- Ge4SeS3 [P-1], interstitial Mg, an ordered alloy: r2SCAN+rVV10 (remark: the guest may have taken a host atom's site) shortest Mg–S separation, defect charge 0 2.44 Å
- a-InGaZnO (In:Ga:Zn = 2:1:3), Zn atom (bonded to 5 O; to 4 O without the defect; 2.56 Å from the defect) at interstitial H (charge -1; as a hydroxyl; nearest metals Zn at 2.3 Å, Zn at 2.4 Å, Zn at 2.5 Å, Zn at 2.6 Å and In at 2.8 Å): r2SCAN (remark: such values missed their lab check; a learned potential made the glass; metals trap two of the electrons, and in HSE06 such forms are almost never as stable as charge +1; includes a lasting rearrangement of the glass) ⁶⁷Zn NQCC (C_Q) -25.3 MHz, EFG asymmetry parameter η 0.67
- a regular As-As bond with added N near the interface of Al2O3 on As-terminated In0.5Ga0.5As(001), 1.2 Å into the In0.5Ga0.5As from interface 1, the upper As-terminated (001) face of In0.5Ga0.5As against Al2O3: r2SCAN (remark: one site in one model; not checked against measurements) passivation energy referenced to molecular N₂ (negative = exothermic, E_F at mid-gap of In₀.₅Ga₀.₅As) 1.13 eV, reaction energy for defect + NH₃ → passivated defect + 3/2 H₂ (negative if exothermic), Fermi level at midgap of In₀.₅Ga₀.₅As 2.12 eV
- In-Zn-O in the amorphous phase (In:Zn at. ratio 1:2), Zn atom (neighbours O at 1.94, 2.02 and 2.03 Å; H at 1.64 Å; nearest metal Zn at 2.62 Å; 1.64 Å from the defect) at an O vacancy with one H 3.9 Å away (charge -1; as H on metal; the missing O was bonded to 1 In and 3 Zn; the metals nearest to the vacant site are In at 1.7 Å, Zn at 1.8 Å, In at 2.4 Å, In at 2.5 Å and Zn at 3.2 Å): r2SCAN (remark: not checked against measurements; a learned potential made the glass; it may ionize in a larger cell; metals trap two of the electrons, and in HSE06 such forms are almost never as stable as charge +1; includes a lasting rearrangement of the glass; without the cell's charged background, about 0.2 eV higher per unit of positive charge; with the core hole its sign may differ) initial-state chemical shift of the Zn 1s binding energy from its mean in the defect-free film 0.85 eV, defect-induced initial-state shift in the Zn 1s binding energy of the same atom 0.63 eV
- Mo(CH3C(CH2)(CH3)N)((CH3)3CN)(N(CH3)2)2 adsorbed on Si-terminated Mo5Si3(110): rev-vdW-DF2 d_min(Mo–Si), adsorbate Mo to surface Si 2.63 Å, nearest-neighbor distance from adsorbate Mo to surface Mo 2.94 Å, d_min(C–Si), adsorbate C to surface Si 1.91 Å, d_min(N–Si), adsorbate N to surface Si 1.76 Å, d_min(N–Mo), adsorbate N to surface Mo 2.20 Å, d_min(C–Mo), adsorbate C to surface Mo 2.56 Å
- β-phase Si₃N₄ (0001) surface with areal densities of 6.0 NH₂/nm² and 6.0 NH/nm², band of the N-H stretch of weakly hydrogen-bonded NH bonded to Hf and Si (one mode per cell) at the reacting site after the step N-Hf(NH2)(NMe2)2* + NH3 → N-Hf(NH2)2(NMe2)* + HNMe2 (earlier: Hf(NMe2)4 binds at N-H and loses NMe2 as HNMe2, then NH3 replaces the grafted group's NMe2 with NH2, releasing HNMe2), A_cell = 1.5 nm²: r2SCAN+rVV10 (remark: the product may have lower forms) average interatomic distance in the bonds that stretch 1.012 Å, k_∥ (Cartesian, interatomic, along the bond) 41.8 eV/Å², HB length (H...N) 2.47 Å
- bare GaN(10-10), recoil ejection of N from the surface, kick along the outward normal to the N atom, which has 4 N-Ga bonds to the surface and lies 0.91 Å below the highest atom, 0.99 nm² cell at 0 K, one trajectory after a recoil of 9.16 eV: r2SCAN molecular dynamics magnetisation integrated within the N's atomic spheres at t = 55.15 fs 1.71 μ_B, magnetisation integrated within the N's atomic spheres at t = 74.76 fs 1.82 μ_B, magnetisation integrated within the N's atomic spheres at t = 97.22 fs 1.88 μ_B
- reactant-side complex (gas-phase insertion, SnCl₂ + SiCl₂ → Sn(SiCl₃)Cl), singlet state: PBE0-D3(BJ)//ωB97X-D3(BJ) (remark: not checked against measurements) enthalpy relative to the separated reactants at 298 K -78.4 kJ/mol
- diamond(111) with H on all top C atoms, one apiece, etch step (*C)2CH2 + H(g) → (*C)CH3 + *C• (H• breaking the C-C back bond; once the site has reacted with 1 H2), A = 0.88 nm² per surface cell: r2SCAN+rVV10 (remark: this method missed its lab check on barriers; semilocal DFT tends to lower or remove radicals' barriers) activation energy E_a, referenced to the adsorbed state 0.99 eV, transition-state energy relative to the separated reactants 0.84 eV, max_(i<j) (E_j − E_i) along the reaction path 0.99 eV
- 4H-SiC(000-1), with one H on each top C atom, after adsorbing 2.0 HCl per nm², reaction HCl(g) → HCl(surface, split or whole), 0.98 nm² cell: rev-vdW-DF2//r2SCAN+rVV10 (remark: r2SCAN+rVV10 missed its lab check on metals; a rebuilt layer, which a real surface needn't reach; on the hexagonally stacked one of this polytype's two terraces) average reaction energy from zero to this coverage -0.41 eV, average reaction energy from 1.0 per nm² to this coverage -0.35 eV
- distorted cubic TaN(100) without adsorbates, C atom (bonded to H and 2 C, and to Ta of the surface; C-C 1.39 to 1.52 Å, C-surface Ta 2.47 Å) of intact adsorbed Ru(EtCp)2, adsorbed at an areal density of 0.65/nm²: r2SCAN on r2SCAN+rVV10 geometries (remark: the thin slab distorts; the surface is metastable, as it has a lower form; a lower magnetic state wasn't used; partly dissociated, with a bond stretched by over 18%; a bond of the surface opens) ground-state q_Bader(C) -0.32 e, final-state partial charge on C from Bader analysis, including the charge of the core hole -1.26 e, ΔN_Bader of the adsorbate (core-hole state minus ground state, overestimates charge transfer) 0.75
- t-Te, Agᵢ, atoms exchanged with reservoirs of the pure elements: HSE06 (remark: an unsure finite-size correction; a lower state may be missing; not checked against measurements) defect formation energy at mid-gap 0.76 eV, stable charge state q at midgap E_F 1 e, formation energy at the VBM for charge state +1 0.45 eV
- F on O's site in amorphous Ga-Zn oxide (Ga:Zn = 1:1), at an O site originally bonded to Ga at 1.85 Å, Ga at 1.86 Å, Ga at 1.87 Å, Fermi level at the conduction band minimum, against ½F2 and ½O2: r2SCAN (remark: a learned potential made the glass; not checked against measurements; one site in one model) formation energy of the defect in the +1 charge state -0.16 eV
- the reaction MoOI4* → MoOI3* + I* on Mo/Si-terminated tetragonal MoSi2(110): optB88-vdW//rev-vdW-DF2 (remark: this method puts whole depositions too far uphill) surface reaction energy ΔE, each adsorbate in its own cell -0.52 eV
- amorphous InGaZnO₄ cooled from the melt at 270 K/ps, O atom (bonded to 3 Ga; 3.20 Å from the defect) at interstitial H (charge +1; as a hydroxyl; nearest metals Zn at 2.3 Å, Zn at 2.6 Å, In at 2.7 Å, Ga at 2.7 Å and Zn at 2.7 Å): r2SCAN (remark: not checked against measurements; a learned potential made the glass; without the cell's charged background, about 0.2 eV higher per unit of positive charge; with the core hole its sign may differ) initial-state chemical shift of the O 1s binding energy from its mean in the defect-free film 0.39 eV, defect-induced initial-state shift in the O 1s binding energy of the same atom 0.30 eV
- amorphous Ga2O3, O atom (bonded to 3 Ga; 2.07 Å from the defect) at an O vacancy (charge +2; the missing O was bonded to 3 Ga; nearest metals Ga at 1.7 Å, Ga at 2.0 Å, Ga at 2.8 Å, Ga at 3.3 Å and Ga at 3.3 Å): r2SCAN (remark: such values missed their lab check; a learned potential made the glass; includes a lasting rearrangement of the glass) oxygen-17 quadrupolar coupling C_Q 6.32 MHz, EFG asymmetry parameter η 0.54
- a free-standing (110) film of 10 cation layers cut from zinc blende (F-43m) ZnO, indexed on a 4.5 × 4.5 × 4.5 Å cell, 2×2 cell, with 3 H2O taken up on each face per 58 Å² cell: r2SCAN+rVV10 (remark: not checked against measurements) average metal–oxygen bond distance for surface O bonded to 3 cations 1.95 Å, ⟨q_Bader⟩ of surface O_3c -1.24 e, average M–OH bond length for surface OH coordinated to 2 cations 2.06 Å, average q_Bader of surface OH bound to 2 cations -0.68 e, average M–OH bond length for surface OH coordinated to 3 cations 2.07 Å, average q_Bader of surface OH bound to 3 cations -0.66 e
- sinoite (Si₂N₂O), nearest-neighbor P_Si–P_Si pair, spin-1/2 center with charge +1 and roughly C1 symmetry: HSE06 (remark: this charge is never the stable one) integrated spin density summed over all N sites 0.29 electrons, integrated spin density summed over all O sites 0.19 electrons, integrated spin density summed over all P sites 0.48 electrons, integrated spin density summed over all Si sites 0.03 electrons
- Langmuir–Hinshelwood step N₂H₄* + O* → NH₂NH* + OH* on the (0001) surface of Ru precovered with 5.9 O per nm², lateral cell area: 1.02 nm²: rev-vdW-DF2 (remark: this method missed its lab check on clean surfaces' barriers) activation barrier with respect to the separately adsorbed reactants 0.40 eV
- the aqueous cleavage of the Si-H bond of Si(GeH3)3-H (a cluster model of SiGe) by water (helped by NH3), 3 further explicit waters, etchant at 1 mol/L, associative path: ωB97M-V/C-PCM//B3LYP-D4 (remark: this method missed its lab check; the change with temperature is unreliable) base-10 logarithm of the per-bond Eyring rate in s⁻¹ at 80 °C and an etchant concentration of 1 mol L⁻¹ -4.7
- amorphous Ga-Zn oxide (Ga:Zn = 5:1), O atom (bonded to 3 Ga and 1 Zn at 1.85 to 2.04 Å), defect-free, quenched sample 4: HSE06 on r2SCAN geometries (remark: such values missed their lab check; a learned potential made the glass; the sign means little, as η is near 1) oxygen-17 quadrupolar coupling C_Q -3.07 MHz
- Ga-Zn-O in the amorphous phase (Ga:Zn at. ratio 1:5), Zn atom (bonded to 4 O; 3.83 Å from the defect) at an O vacancy holding one H (charge -1; as H on metal; the missing O was bonded to 1 Ga and 3 Zn; nearest metals Ga at 1.7 Å, Zn at 1.8 Å, Zn at 2.3 Å, Zn at 2.6 Å and Zn at 3.1 Å): r2SCAN (remark: such values missed their lab check; a learned potential made the glass; it may ionize in a larger cell; metals trap two of the electrons, and in HSE06 such forms are almost never as stable as charge +1; the sign means little, as η is near 1) ⁶⁷Zn NQCC (C_Q) -21.4 MHz, EFG asymmetry parameter η 0.95
- ferroelectric orthorhombic HfO₂, La_Hf, spin state with total moment 1 μB for defect charge 0 and 0 μB for defect charge -1: HISS (remark: the same atoms are lower as another defect) total mass-weighted distortion ΔQ (0/-1) 3.29 amu^½ Å, largest atomic displacement between the 0 and -1 charge states 0.24 Å
- Al vacancy near the heterointerface of Al₀.₂₅Ga₀.₇₅N grown pseudomorphically on GaN(0001), 3.5 Å into the Al₀.₂₅Ga₀.₇₅N from interface 2, the N-face (000-1) of GaN against Al₀.₂₅Ga₀.₇₅N, site bonded to 4 N: HISS (remark: one site in one model; the same calculation in HSE06 missed its lab check) Hubbard U of the defect level, U_eff, with q = -1 as the middle charge state 0.56 eV, Hubbard U of the defect level, U_eff, with q = -2 as the middle charge state 0.44 eV
- product-side complex in the gas-phase protolytic ligand exchange SiF(NH₂)₃ + NH₃ → Si(NH₂)₄ + HF, singlet state: ωB97X-D3(BJ) relative entropy at 298 K and 1 bar (vs. separated reactants) -145.9 J/(mol K), Hirshfeld charge of the first reactant fragment -0.11 e
- wurtzite-type Al₀.₆₇Sc₀.₃₃N(0001) capacitor with Ti-terminated TiN(111) electrodes at zero bias, 8 cation planes thick, ordered alloy with zigzag chains of the rarer cation, rock-salt TiN strained to fit the film, abrupt single-domain model, with Mo in place of the metal of the electrode's first plane at its top interface, at the top electrode: RPBE on r2SCAN+rVV10 geometries (remark: the same calculation in r2SCAN+rVV10 missed its lab check; the electrode is strained by up to 5.6%; an electrode reconstructed; includes any change in the interface's bonding) Φ_n(P away from electrode) − Φ_n(P toward electrode) -0.76 eV
- isolated Cu adatom on Ag(111) under 1.5% biaxial tensile strain: RPBE (remark: the same calculation in r2SCAN+rVV10 missed its lab check on metal adatoms) adatom adsorption energy E_ads (gas-phase atom as zero, negative if bound) -1.968 eV
- cubic AlN [F-43m, cubic], stretched along [111], otherwise unconstrained: RPBE (remark: the same calculation in r2SCAN missed its lab check) ideal tensile strength (first maximum of the true stress) 36.0 GPa
- formation of Mo(C₂H₅)Br₄I from MoBr₄ and CH₃CH₂I by gas-phase oxidative addition: PBE0-D3(BJ) on a saddle from the learned potential OrbMol-v2 (remark: not checked against measurements; DFT didn't confirm this saddle; backside and radical paths weren't searched) E(TS) − E(separated reactants), triplet path 158.5 kJ/mol
- the gas-phase abstraction Rh(EtCp)(CO)2 + OH → Rh(cyclo[C(CH2CH2)CHCHCHCH])(CO)2 + H2O: ωB97X-D3(BJ) Hirshfeld partial charge on the Rh atom of the first product 0.21 e, interatomic distance R(O-H) of the newly created bond in the second product 0.96 Å, Mayer bond order of the second product's new oxygen–hydrogen bond 1.00, Hirshfeld charge at the O center of the second product -0.33 e
- Zn4SeS3 [P-43m], Ta on Zn's site, an ordered alloy, with the pure elements as reservoirs: rev-vdW-DF2 with HSE06 band edges (remark: not checked against measurements) defect formation energy at mid-gap 2.48 eV, stable charge state q at midgap E_F 1 e
- gaseous Pt(MeCp)Me2(NH2), name: amidodimethyl(methylcyclopentadienyl)platinum: ωB97M-V//ωB97X-D3(BJ) C 2p contribution to the orbital occupied by the extra electron in the rearranged anion 87 %, Pt 5d contribution to the orbital occupied by the extra electron in the rearranged anion 7 %, rms radius of the added electron's orbital after rearrangement of the anion 2.0 Å